Calculated properties

Y2Mn3NiGe4 (C222) / DFT (PBEsol) / mixing enthalpy with respect to I4/mmm YMn2Ge2 and I4/mmm YNi2Ge2 25.11 meV/atom / Hill-averaged Poisson ratio 0.283 / polycrystalline P-wave velocity 5.386 km/s / transverse wave speed c_T in a polycrystalline solid 2.961 km/s / Debye temperature from elastic constants 390.1 K